Calculated properties

Interstitial Ta in alpha-Al2O3 [R-3c] (in its lowest form at each charge) was studied in DFT-HSE06 (remark: the supercell may bias an open shell's anisotropy; not checked against measurements), where its thermodynamic transition level ε(+3/+1) relative to the valence band maximum at a hydrostatic volumetric strain of -1.5% equals 5.236 eV, its thermodynamic transition level ε(+3/+1) relative to the valence band maximum at a hydrostatic volumetric strain of +1.5% equals 5.308 eV, its CTL (+3/+1) referenced to the valence band edge, -2% in-plane biaxial strain on (001) equals 5.214 eV, its CTL (+3/+1) referenced to the valence band edge, +2% in-plane biaxial strain on (001) equals 5.092 eV, its (+3/+1) charge transition level above the VBM at -1% strain under uniaxial stress along [100] equals 5.262 eV and its (+3/+1) charge transition level above the VBM at +1% strain under uniaxial stress along [100] equals 5.239 eV.